1. H3PO4-assisted hydrolysis of the Si–O bond in SiF3-OZr(OH)3 (zirconium silicate cluster model) in aqueous solution, 3 further explicit waters, etchant at 1 mol/L, an alternative to the lowest path found, associative path: ωB97M-V/C-PCM//B3LYP-D4 (remark: this method missed its lab check; the metal has fewer neighbors than in many solids, so may react far more easily than its film; the metal may hold too few waters; forms with a further bridge, which can be much lower, were left out) Gibbs energy barrier at 25 °C (largest rise from the reactants or any minimum reached first) 47.9 kJ/mol
2. breaking of the Sn-O bond in a cluster model of SnO, Sn(OH)-OSnOH, on reaction with HF2⁻ in the aqueous phase, 3 further explicit waters, etchant at 1 mol/L, a path on which the metal first binds the new group: LC-ωPBE-D3(BJ)/SMD//B3LYP-D4 (remark: this method missed its lab check; rough, as its top isn't a saddle; the metal has fewer neighbors than in many solids, so may react far more easily than its film; the metal may hold too few waters; ωB97M-V's barriers on metals are below measured ones; forms with a further bridge, which can be much lower, were left out) Gibbs energy barrier at 25 °C (largest rise from the reactants or any minimum reached first) 21.8 kJ/mol, log10 of the Eyring rate per bond in s⁻¹ (25 °C, 1 mol/L of etchant) 9.0
3. hydrolysis of the Si-Si bond in SiF3-Si(OH)3 (a cluster model of silicon) in aqueous solution, 3 further explicit waters, in pure water, associative path: ωB97M-V/C-PCM//B3LYP-D4 (remark: this method missed its lab check) Gibbs energy barrier at 25 °C (largest rise from the reactants or any minimum reached first) 92.5 kJ/mol, log10 of the Eyring rate per bond in s⁻¹ (25 °C, in pure water) -3.4
4. the aqueous cleavage of the Si-N bond of Si(NH2)2(OH)-NHSiH3 (a cluster model of silicon nitride) by H3PO4, 3 further explicit waters, etchant at 1 mol/L, a second alternative to the lowest path found, associative path: ωB97M-V/C-PCM//B3LYP-D4 (remark: this method missed its lab check; ωB97M-V's Si-N barriers are far below those from measured etch rates) Gibbs energy barrier at 25 °C (largest rise from the reactants or any minimum reached first) 77.3 kJ/mol
5. aqueous cleavage of the Si-Si bond of SiH-Si at a corner of a ten-atom cage cut from silicon and capped with H, as on a (111) face (a cluster model of silicon) by acid hydrolysis with H3O⁺, 3 further explicit waters, etchant at 1 mol/L, an alternative to the lowest path found, dissociative path: PBE0-D3(BJ)/SMD//B3LYP-D4 (remark: this method missed its lab check; rough, as a constrained structure stands in for a saddle; probably too high, as the hydronium must stay beside the bond) Gibbs energy barrier at 25 °C (largest rise from the reactants or any minimum reached first) 209.8 kJ/mol
6. bond-cleaving attack of HF, accompanied by H3PO4, on the Si–N bond of the Si3N4 cluster model Si(NHSiH3)(OH)2-NHSiH3 in water, 3 further explicit waters, etchant at 1 mol/L, its parts already together, an alternative to the lowest path found, associative path: LC-ωPBE-D3(BJ)/SMD//B3LYP-D4 (remark: this method missed its lab check; ωB97M-V's Si-N barriers are far below those from measured etch rates) Gibbs energy barrier at 25 °C (largest rise from the reactants or any minimum reached first) 42.2 kJ/mol
7. aqueous cleavage of the Si-H bond in Si(SiH3)(OH)2-H (Si cluster model) by HF with H3O⁺, 3 further explicit waters, etchant at 1 mol/L, its parts already together, an alternative to the lowest path found, associative path: LC-ωPBE-D3(BJ)/SMD//B3LYP-D4 (remark: this method missed its lab check) Gibbs energy barrier at 25 °C (largest rise from the reactants or any minimum reached first) 76.1 kJ/mol
8. aqueous-phase H2PO4⁻ attack cleaving the B–O linkage of a BF2-OSi(OH)3 cluster representing borosilicate glass, 3 further explicit waters, etchant at 1 mol/L, associative path: r2SCAN-D4/SMD//B3LYP-D4 (remark: this method missed its lab check; rough, as its top isn't a saddle) Gibbs energy barrier at 25 °C (largest rise from the reactants or any minimum reached first) 69.3 kJ/mol, log10 of the Eyring rate per bond in s⁻¹ (25 °C, 1 mol/L of etchant) 0.6
9. Ge–N bond-breaking step in wet etching of surface-oxidized germanium nitride by aqueous HF with H3O⁺ (GeF3-NHGe(OH)3 cluster), 3 further explicit waters, etchant at 1 mol/L, its parts already together, associative path: PBE0-D3(BJ)/SMD//B3LYP-D4 (remark: this method missed its lab check; rough, as its top isn't a saddle) Gibbs energy barrier at 25 °C (largest rise from the reactants or any minimum reached first) 43.3 kJ/mol, log10 of the Eyring rate per bond in s⁻¹ (25 °C, 1 mol/L of preassociated etchant) 5.2
10. aqueous reaction of the OH⁻ ion with GeF3-NHGe(OH)3 (a model cluster for the oxidised surface of germanium nitride) that breaks the Ge–N bond, 3 further explicit waters, etchant at 1 mol/L, an alternative to the lowest path found, associative path: PBE0-D3(BJ)/SMD//B3LYP-D4 (remark: this method missed its lab check; rough, as a constrained structure stands in for a saddle) Gibbs energy barrier at 25 °C (largest rise from the reactants or any minimum reached first) 37.4 kJ/mol
11. SiF3–CH3 + F⁻(aq) (Si–C cleavage, low-k OSG cluster model), 6 further explicit waters, etchant at 1 mol/L, associative path: LC-ωPBE-D3(BJ)/SMD//B3LYP-D4 (remark: this method missed its lab check) Gibbs energy barrier at 25 °C (largest rise from the reactants or any minimum reached first) 122.0 kJ/mol, log10 of the Eyring rate per bond in s⁻¹ (25 °C, 1 mol/L of etchant) -8.6
12. reaction of the F⁻ anion with the silicon nitride model compound Si(OH)3-NH2 to break the Si–N bond under aqueous conditions, 6 further explicit waters, etchant at 1 mol/L, associative path: ωB97M-V/SMD//B3LYP-D4 (remark: this method missed its lab check; ωB97M-V's Si-N barriers are far below those from measured etch rates) Gibbs energy barrier at 25 °C (largest rise from the reactants or any minimum reached first) 37.0 kJ/mol, log10 of the Eyring rate per bond in s⁻¹ (25 °C, 1 mol/L of etchant) 6.3, log10 of the second-order Eyring rate constant per bond in L mol⁻¹ s⁻¹ (25 °C, dilute limit) 6.3
13. Si–N bond cleavage in the silicon nitride cluster model Si(NH2)2(OH)-N(SiH3)2 by F⁻ with NH4⁺ in aqueous solution, 3 further explicit waters, etchant at 1 mol/L, its parts already together, an alternative to the lowest path found, associative path: PBE0-D3(BJ)/SMD//B3LYP-D4 (remark: this method missed its lab check; ωB97M-V's Si-N barriers are far below those from measured etch rates) Gibbs energy barrier at 25 °C (largest rise from the reactants or any minimum reached first) 83.8 kJ/mol
14. wet-etch step in which HCl in water breaks the Cd-Te bond of the CdTe cluster model Cd(OH)(H2O)2-TeH, 3 further explicit waters, etchant at 1 mol/L, its parts already together, a path on which the metal first binds the new group: ωB97M-V/C-PCM//B3LYP-D4 (remark: this method missed its lab check; the metal has fewer neighbors than in many solids, so may react far more easily than its film; the metal may hold too few waters; ωB97M-V's barriers on metals are below measured ones) Gibbs energy barrier at 25 °C (largest rise from the reactants or any minimum reached first) 61.8 kJ/mol, log10 of the Eyring rate per bond in s⁻¹ (25 °C, 1 mol/L of preassociated etchant) 2.0
15. the aqueous cleavage of the Si-O bond of Si(OH)F2-OSiH3 (a cluster model of SiO2) by HF, no further explicit waters, etchant at 1 mol/L, associative path: DLPNO-CCSD(T)/CBS//B3LYP-D4 plus ωB97M-V/SMD solvation (remark: this method missed its lab check) Gibbs energy barrier at 25 °C (largest rise from the reactants or any minimum reached first) 107.5 kJ/mol, log10 of the Eyring rate per bond in s⁻¹ (25 °C, 1 mol/L of etchant) -6.0
16. Si–N bond cleavage in Si(OH)3-NHSiH3 (silicon nitride cluster model) via acid hydrolysis with aqueous H3O⁺, 4 further explicit waters, etchant at 1 mol/L, associative path: PBE0-D3(BJ)/SMD//B3LYP-D4 (remark: this method missed its lab check; ωB97M-V's Si-N barriers are far below those from measured etch rates) Gibbs energy barrier at 25 °C (largest rise from the reactants or any minimum reached first) 35.5 kJ/mol, log10 of the Eyring rate per bond in s⁻¹ (25 °C, 1 mol/L of etchant) 6.6